Calculated properties

| Formula | Case | Functional | Remark | Isotropic ⁶⁹Ga hyperfine coupling a [MHz] | Axial ⁶⁹Ga hyperfine coupling b (A∥ = a + 2b) [MHz] |
|---|---|---|---|---|---|
| GaN | Fe incorporated on the Ga sublattice adjacent to Zn incorporated on the Ga sublattice (Fe_Ga–Zn_Ga), charge 0, spin 2, about C1 symmetry, nucleus: Ga with 4 N at 1.94 to 1.96 Å, 3.2 Å from the atom with the most spin | HSE06 hybrid DFT | the isotropic part lacks core polarization | 23.0 | 1.75 |